Calculated properties

Calculations on B19 TiPt (-2% equibiaxial strain in (100)) with GGA-PBEsol yield a density of states within about 0.2 eV of the Fermi energy of 0.900 states/eV per atom, a mean magnitude of the group velocity on the Fermi surface of 3.795 10⁵ m/s, an E(ε) − E(0) of 15.83 meV atom⁻¹ and a ⟨σ∥⟩ (tension positive) of -8.586 GPa. Calculations on RbKCuP (P21/m, No. 11) with HSE06 hybrid DFT yield a calculated smallest direct gap of 1.952 eV. Calculations on Ba3SrFe2O9 (P-3m1) with r2SCAN meta-GGA yield a lowest zone-center optical phonon frequency (negative if imaginary) of -223.0 1/cm. With vdW-DF, we obtain for Rh2Pt2Cu3 (C2/m) (remark: doubtful: it includes the strain energy of another functional's geometry) an E_form of 0.0 eV/atom.